- C10H13BrO4S (P-1): r²SCAN+rVV10 mean electron mass 9.00 electron masses